According to HISS, TiV2Cr [Fm-3m] (remark: without LO-TO splitting) has a highest optical phonon frequency at Γ of 262 cm⁻¹.